DFT results

[PBEsol on HSE06 geometries] Si-I, substitutional thallium (TlSi), charge 0, spin 1/2, about C3v symmetry, nucleus: Si with 4 Si at 2.35 to 2.36 Å, 5.82 Å from the atom with the most spin, mean of 3 alike (remark: probably depends on the cell's size): net spin on the atom (in its Voronoi cell) = 0.010 electrons